First-principles data

| Formula | Case | Method | Remark | Result |
|---|---|---|---|---|
| the reaction SiHCl3* → SiHCl2* + Cl* on Ni(111) | - | rev-vdW-DF2 | this method missed its lab check; it probably has a faster way to split; the saddle is mainly another motion than the bond's breaking | activation energy (E_a) relative to the adsorbed reactant state 0.31 eV; TS energy vs. gas-phase reactant -0.12 eV |
| BF3* dissociation to BF2* + F* at the (111) surface of rhodium | - | RPBE//rev-vdW-DF2 | the reactant is unbound in this method, so this means little | activation energy (E_a) relative to the adsorbed reactant state 1.41 eV |
| the reaction CH2NH2* → CH2NH* + H* on Mo(321) | - | optB88-vdW//rev-vdW-DF2 | the same calculation in rev-vdW-DF2 missed its lab check | activation energy (E_a) relative to the adsorbed reactant state 1.06 eV |
| CH2CO* dissociation to CHCO* + H* at the (10-11) surface of ruthenium | - | rev-vdW-DF2 | this method missed its lab check | activation energy (E_a) relative to the adsorbed reactant state 0.52 eV; TS energy vs. gas-phase reactant -2.06 eV |
| the reaction SiH3I* → SiH2I* + H* on Si-terminated ZrSi2(021) (axes c < a < b) | - | RPBE//rev-vdW-DF2 | - | activation energy (E_a) relative to the adsorbed reactant state 0.39 eV; TS energy vs. gas-phase reactant 0.47 eV |
| reaction Mo((CH3)3CN)(N(CH3)2)2* → Mo(N(CH3)2)2* + (CH3)3CN* on Mo/N-terminated β-Mo2N(001) | - | r2SCAN+rVV10//rev-vdW-DF2 | the same calculation in rev-vdW-DF2 missed its lab check; the program warned about an electronic state; the barrier may be too low, as DFT didn't follow the whole path | activation energy (E_a) relative to the adsorbed reactant state 1.18 eV |
| Ta(NH2)Cl2_ads → Ta(HCl)(NH)Cl_ads on TaN(10-11) (ε phase, N surface termination) | - | r2SCAN+rVV10//rev-vdW-DF2 | the same calculation in rev-vdW-DF2 missed its lab check | activation energy (E_a) relative to the adsorbed reactant state 2.71 eV |
| the reaction Al(Me-amd)(C2H5)* → Al(Me-amd)* + C2H5* on Al/Sc-terminated Al3Sc(111) | Me-amd: N,N'-dimethylacetamidinate | r2SCAN+rVV10//rev-vdW-DF2 | the same calculation in rev-vdW-DF2 missed its lab check | activation energy (E_a) relative to the adsorbed reactant state 1.05 eV |
| the reaction H2O* → OH* + H* on Si-terminated NbSi2(10-12) | - | r2SCAN+rVV10//rev-vdW-DF2 | the same calculation in rev-vdW-DF2 missed its lab check; a lower path, on which other bonds change too, may exist | activation energy (E_a) relative to the adsorbed reactant state 0.62 eV; TS energy vs. gas-phase reactant 0.07 eV |
| surface reaction CHC(O)CCO_ads → CHC(C)O_ads + CO_ads over Ir(211) | - | r2SCAN+rVV10//rev-vdW-DF2 | the same calculation in rev-vdW-DF2 missed its lab check | activation energy (E_a) relative to the adsorbed reactant state 0.59 eV |
| elementary step AlH(CH3)2F* + * → AlH(CH3)2* + F* on Al3Ta(110) with Al termination | - | optB88-vdW//rev-vdW-DF2 | the same calculation in rev-vdW-DF2 missed its lab check | activation energy (E_a) relative to the adsorbed reactant state 0.68 eV |
| the reaction WOCl2* → WCl2* + O* on Si-terminated tetragonal WSi2(112) | - | rev-vdW-DF2 | this method missed its lab check | activation energy (E_a) relative to the adsorbed reactant state 0.58 eV |
| the reaction Si2H6* → SiH3SiH2* + H* on Si-terminated Mo3Si(110) | - | rev-vdW-DF2 | this method missed its lab check; an adsorbate has partly split; the barrier may be too low, as DFT didn't follow the whole path | activation energy (E_a) relative to the adsorbed reactant state 0.33 eV |
| SiH2(CH3)2* dissociation to SiH(CH3)2* + H* at the (111) surface of copper | - | rev-vdW-DF2 | this method missed its lab check | activation energy (E_a) relative to the adsorbed reactant state 0.07 eV; TS energy vs. gas-phase reactant -0.41 eV |
| surface reaction COOH_ads → CO_ads + OH_ads over W(110) | - | RPBE//rev-vdW-DF2 | - | activation energy (E_a) relative to the adsorbed reactant state 0.40 eV |
| Al(C2H5)F(ads) → AlF(ads) + C2H5(ads) on γ-TiAl(110) with Al termination | - | r2SCAN+rVV10//rev-vdW-DF2 | the same calculation in rev-vdW-DF2 missed its lab check; the slab's lower magnetic state isn't used; the top lies below the separated reactants or products | activation energy (E_a) relative to the adsorbed reactant state 0.53 eV |
| the reaction SiH4* → SiH3* + H* on Si-terminated C54-TiSi2(111) precovered with 7.3 Cl per nm² | 1.36 nm² cell | rev-vdW-DF2 | this method missed its lab check on clean surfaces' barriers; the surface itself rearranges; the layer rearranges into a lower form than its reference; the layer has a lower arrangement that the search missed; counts from the reactant's rearranged layer; the top may be too high, as its layer is in a higher form than the reactant's; may include a further rebuilding of the surface | activation energy (E_a) relative to the adsorbed reactant state 0.57 eV |
| surface reaction CNH_ads → CN_ads + H_ads on CoSi2(110), Co/Si termination | - | r2SCAN+rVV10//rev-vdW-DF2 | the same calculation in rev-vdW-DF2 missed its lab check | activation energy (E_a) relative to the adsorbed reactant state 0.65 eV |
| reaction cyclo[CH2CH2CHCHCH]* → CpH* + H* on Ni/Si-terminated NiSi(010) (axes b < a < c) | - | RPBE//rev-vdW-DF2 | - | activation energy (E_a) relative to the adsorbed reactant state 0.59 eV |
| the reaction CH3C(CH)O* → CH2C(CH)O* + H* on Si-terminated NiSi2(111) | - | r2SCAN+rVV10//rev-vdW-DF2 | the same calculation in rev-vdW-DF2 missed its lab check | activation energy (E_a) relative to the adsorbed reactant state 1.05 eV |
| acetylacetonate-loss step Al(C5H7O2)Cl2* → AlCl2* + C5H7O2* on RhAl(110) (mixed Al/Rh termination) | acac: acetylacetonate | rev-vdW-DF2 | this method missed its lab check; DFT didn't follow the whole path | activation energy (E_a) relative to the adsorbed reactant state 1.37 eV; TS energy vs. gas-phase reactant -0.28 eV |
| the reaction CH3OH* → CH3* + OH* on Si-terminated PtSi(011) (axes b < a < c) | - | rev-vdW-DF2 | this method missed its lab check | activation energy (E_a) relative to the adsorbed reactant state 0.80 eV; TS energy vs. gas-phase reactant -0.01 eV |
| reaction Al(CH3)3* → Al(CH3)2* + CH3* on Al-terminated θ-CuAl2(001) precovered with 1.6 dmap per nm² | 1.83 nm² cell, dmap: 1-dimethylamino-2-propoxide | rev-vdW-DF2 | this method missed its lab check on clean surfaces' barriers; the layer rearranges into a higher form than its reference, and a lower one may exist | activation energy (E_a) relative to the adsorbed reactant state 0.27 eV; TS energy vs. gas-phase reactant -0.63 eV |
| the reaction CCCC* → 2 C2* on Al-terminated Al3Ti(110) | - | r2SCAN+rVV10//rev-vdW-DF2 | the same calculation in rev-vdW-DF2 missed its lab check | activation energy (E_a) relative to the adsorbed reactant state 0.83 eV |